Calculated properties

1. amorphous multicomponent oxide with In, Ga and Zn cations in a mole ratio of 3:2:1, O atom (bonded to 2 In and 1 Ga; 3.33 Å from the defect) at interstitial H (charge -1; as H on metal; nearest metals In at 1.8 Å, Ga at 2.4 Å, Ga at 2.9 Å, In at 2.9 Å and Zn at 3.0 Å): LAK on r2SCAN geometries (remark: such values missed their lab check; a learned potential made the glass; usually not the lowest form at this charge) ¹⁷O QCC (C_Q) -3.73 MHz
2. Ga-Zn-O in the amorphous phase (Ga:Zn at. ratio 1:2), O atom (bonded to 1 Ga and 2 Zn; 2.95 Å from the defect) at interstitial H (charge -1; as a hydroxyl; nearest metals Zn at 2.5 Å, Ga at 2.5 Å, Zn at 2.6 Å, Ga at 2.7 Å and Zn at 2.8 Å): LAK on r2SCAN geometries (remark: such values missed their lab check; a learned potential made the glass; it may ionize in a larger cell; metals trap two of the electrons, and in HSE06 such forms are almost never as stable as charge +1; the sign means little, as η is near 1) ¹⁷O QCC (C_Q) -3.76 MHz
3. In-Ga-O in the amorphous phase (In:Ga at. ratio 1:5), O atom (bonded to 3 Ga; 3.18 Å from the defect) at interstitial H (charge -1; as a hydroxyl; nearest metals Ga at 2.4 Å, In at 2.6 Å, Ga at 2.6 Å, Ga at 2.9 Å and In at 3.2 Å): r2SCAN (remark: such values missed their lab check; a learned potential made the glass; metals trap two of the electrons, and in HSE06 such forms are almost never as stable as charge +1; includes a lasting rearrangement of the glass) ¹⁷O QCC (C_Q) 6.60 MHz, quadrupolar asymmetry 0.09
4. amorphous multicomponent oxide with In, Ga and Zn cations in a mole ratio of 2:1:1, O atom (bonded to 1 In and 2 Zn; 3.85 Å from the defect) at an O vacancy (charge 0; the missing O was bonded to 3 In and 1 Zn; nearest metals Zn at 1.5 Å, In at 2.1 Å, In at 2.1 Å, In at 2.6 Å and In at 3.5 Å): LAK on r2SCAN geometries (remark: such values missed their lab check; a learned potential made the glass; it may ionize in a larger cell) ¹⁷O QCC (C_Q) 2.94 MHz
5. In-Ga-O in the amorphous phase (In:Ga at. ratio 2:1), O atom (bonded to 2 In and 1 Ga; 1.52 Å from the defect) at an O vacancy holding two H (charge +2; as one H on metal and a hydroxyl; the missing O was bonded to 1 In and 2 Ga; nearest metals Ga at 1.8 Å, Ga at 2.0 Å, In at 2.6 Å, In at 3.3 Å and In at 3.3 Å): HSE06 on r2SCAN geometries (remark: such values missed their lab check; a learned potential made the glass; includes a lasting rearrangement of the glass; the sign means little, as η is near 1) ¹⁷O QCC (C_Q) 4.21 MHz
6. Ga-Zn-O in the amorphous phase (Ga:Zn at. ratio 2:1), O atom (bonded to 2 Ga and 1 Zn; 3.86 Å from the defect) at interstitial H (charge -1; as a hydroxyl; nearest metals Ga at 2.3 Å, Zn at 2.4 Å, Ga at 2.5 Å, Ga at 2.5 Å and Zn at 2.7 Å): HSE06 on r2SCAN geometries (remark: such values missed their lab check; a learned potential made the glass; metals trap two of the electrons; includes a lasting rearrangement of the glass) ¹⁷O QCC (C_Q) 5.60 MHz
7. Ga-Zn-O in the amorphous phase (Ga:Zn at. ratio 1:5), O atom (bonded to 4 Zn; 3.81 Å from the defect) at an O vacancy with one H 2.3 Å away (charge -1; as H on metal; the missing O was bonded to 1 Ga and 3 Zn; the metals nearest to the vacant site are Zn at 1.3 Å, Ga at 1.5 Å, Zn at 2.0 Å, Zn at 2.4 Å and Zn at 3.5 Å): HSE06 on r2SCAN geometries (remark: such values missed their lab check; a learned potential made the glass; metals trap two of the electrons, and in HSE06 such forms are almost never as stable as charge +1) ¹⁷O QCC (C_Q) -2.31 MHz
8. In-Ga-O in the amorphous phase (In:Ga at. ratio 3:1), O atom (bonded to 4 In at 2.12 to 2.38 Å), pristine structure from quench run 8: HSE06 on r2SCAN geometries (remark: such values missed their lab check; a learned potential made the glass) ¹⁷O QCC (C_Q) -3.06 MHz